First-principles data

An In atom (bonded to 4 O; 3.44 Å from the defect) at an O vacancy holding two H (charge +2; as one H on metal and a hydroxyl; the missing O was bonded to 3 Ga; nearest metals Ga at 1.6 Å, Ga at 2.1 Å, Ga at 2.7 Å, Ga at 2.9 Å and In at 3.4 Å) in InGaZnO₄ (amorphous, quench rate = 3 K/ps) was studied in r2SCAN meta-GGA (remark: not checked against measurements; a learned potential made the glass; includes a lasting rearrangement of the glass; without the cell's charged background, about 0.2 eV higher per unit of positive charge; with the core hole its sign may differ), where its In 1s binding energy shift without final-state effects, relative to the In average in the defect-free film equals 0.36 eV and its initial-state contribution to the In 1s binding energy shift, referenced to the same atom with no defect present equals -0.30 eV.